## CuH₆NaZn₂ (space group Fm3̄m, no. 225)
PBEsol results
remark: doubtful: it includes the strain energy of another functional's geometry
mixing energy relative to NaZnH₃ and CuZnH₃ in the Pm3̄m structure: 8.452 meV/atom